Crystal & Case & Theory & Remark & Result \\
\hline
SiHCl$_3$* → SiHCl$_2$* + Cl* on Co/Si-terminated CoSi(100) with 1.3 iPr-amd per nm² & 1.56 nm² cell, iPr-amd: N,N'-diisopropylacetamidinate & optB88-vdW//rev-vdW-DF2 & not checked against measurements & energy change of the surface reaction, each species adsorbed on its own -1.50 eV \\
2×1-reconstructed diamond(001) surface, otherwise fully H-terminated & reaction SiH2(g) → SiH2* (addition to dangling bonds; one Si atom bonds to the bare site) at a bare C atom, H on an adjacent C, 1.01 nm² surface cell & RPBE//r²SCAN+rVV10 & not checked against measurements; a structure isn't fully relaxed & energy of the product relative to the separated reactants -2.26 eV \\
bond scission in CH$_3$CH$_2$CH$_2$CH$_3$* yielding CH$_3$CH$_2$CH$_2$CH$_2$* + H* on Si-terminated HfSi(210) (axes chosen so that b < c < a) & - & rev-vdW-DF2 & not checked against measurements & energy change of the surface reaction, each species adsorbed on its own 0.51 eV \\
the reaction SiClCH2CHCH2* → CH2CHCH2* + SiCl* on Ni/Si-terminated NiSi(010) (axes b < a < c) & - & optB88-vdW//rev-vdW-DF2 & not checked against measurements & energy change of the surface reaction, each species adsorbed on its own 0.03 eV \\
CH$_3$CH$_2$CH$_2$CH$_2$* dissociating to CH$_3$CH$_2$CH$_2$CH* + H* on Al/Cu-terminated θ-CuAl$_2$(101) & - & optB88-vdW//rev-vdW-DF2 & not checked against measurements & energy change of the surface reaction, each species adsorbed on its own 0.60 eV \\
the reaction Cu(CH3CH(CH3)NC(CH2)NCH(CH3)CH3)* → Cu* + CH3CH(CH3)NC(CH2)NCH(CH3)CH3* on Al/Cu-terminated η2-CuAl(001) (axes b < c < a) & - & optB88-vdW//rev-vdW-DF2 & this method puts whole depositions too far uphill & energy change of the surface reaction, each species adsorbed on its own -0.02 eV \\
otherwise clean GaSb(110) surface & reaction CH3* → CH2* + H* (decomposition of an adsorbed fragment; the group's H moves to a surface Ga atom that is two bonds from its site, and its C atom bonds to a surface Sb atom that is bonded to its site) at two bonded surface atoms (Ga-CH3 and Sb-H), 1.58 nm² surface cell & RPBE//r²SCAN+rVV10 & not checked against measurements & reaction energy (ΔE$_{rxn}$) 1.36 eV \\
dissociation of adsorbed CCHCHCHCHC into adsorbed CCHCHCHCC and H on N-precovered Ir(111) (3.9 N atoms per nm²) & surface cell area 1.03 nm² & optB88-vdW//rev-vdW-DF2 & not checked against measurements; the layer rearranges into a higher form than its reference, and a lower one may exist & energy change of the surface reaction, each species adsorbed on its own 0.34 eV \\
(0001) surface of β-Si$_3$N$_4$ covered with NH$_2$ (6.0 nm⁻²) and NH (6.0 nm⁻²) & reaction N-H* + N-Zr(C5H5)(NMe2)2* → (N)2Zr(C5H5)(NMe2)* + HNMe2 (later ligand exchange; following N-H* + ZrCp(NMe2)3 → N-Zr(C5H5)(NMe2)2* + HNMe2; the grafted Zr is bonded to one NH of the surface), 1.50 nm² supercell & rev-vdW-DF2//r²SCAN+rVV10 & not checked against measurements; may be largely strain & ΔE$_{rxn}$ (to separated products) 0.31 eV; reaction energy to the adsorbed products, before desorption -0.11 eV; ΔE for desorption of the volatile product 0.42 eV \\
α-AlF$_3$(01-12), 5c site & ligand transfer F* + SiCl4 → Cl* + SiFCl3, which hands Cl to a top Al atom (originally bonded to 5 F; already with 1 Cl in place of as many F), 1.92 nm² surface cell & r²SCAN+rVV10 & not checked against measurements; other bonds change too; the ligand ends on another atom & reaction energy from the strongest-bound state located to the separated products 1.11 eV \\
clean tungsten (110) surface & reaction Ti(NMe2)3* → Ti(NMe2)2* + NMe2* (further dissociation; following Ti(NMe2)4 → Ti(NMe2)3* + NMe2*; the grafted Ti is bonded to four W of the surface), 1.13 nm² surface cell & rev-vdW-DF2//r²SCAN+rVV10 & not checked against measurements & reaction energy (ΔE$_{rxn}$) -0.12 eV \\
SiH$_3$Cl* ⟶ SiH$_3$* + Cl* on a 8.9 nm⁻² Cl-precovered, Si-terminated Mo$_3$Si(110) surface & surface cell area 1.35 nm² & r²SCAN+rVV10//rev-vdW-DF2 & not checked against measurements; the layer rearranges into a higher form than its reference, and a lower one may exist & energy change of the surface reaction, each species adsorbed on its own 1.81 eV \\
CH$_3$NHCH$_2$CH$_2$N(CH$_3$)CH$_3$(ads) → CH$_3$N(CH$_3$)CH$_2$CH$_2$NCH$_3$(ads) + H(ads) on Al-terminated Ni$_2$Al$_3$(10-11) & - & optB88-vdW//rev-vdW-DF2 & not checked against measurements & energy change of the surface reaction, each species adsorbed on its own -0.86 eV \\
non-crystalline GeSe$_2$ & reaction Ge-Se + H2O → Ge-OH + H-Se of one molecule with one Ge-Se bond, attack at the Ge of one GeSe4 unit, 2.39 Å bond taken as typical, leaving Se shared by 2 Ge with a bridging angle of 78° & r²SCAN on r²SCAN+rVV10 geometries & the same calculation in r2SCAN+rVV10 missed its lab check on reaction energies; a learned potential made the glass & energy of reaction from the separated gas molecule and glass, negative when energetically favored 0.57 eV \\
HfNBr$_3$* dissociation to HfNBr$_2$* + Br* on the HfN(100) surface exposing both Hf and N & - & r²SCAN+rVV10//rev-vdW-DF2 & this method puts whole depositions too far uphill & energy change of the surface reaction, each species adsorbed on its own 0.32 eV \\
dissociation of Al(N(CH$_3$)$_2$)2* into Al(N(CH$_3$)$_2$)* and N(CH$_3$)$_2$* on Al-terminated NiAl(100) & - & optB88-vdW//rev-vdW-DF2 & this method puts whole depositions too far uphill & energy change of the surface reaction, each species adsorbed on its own -0.14 eV \\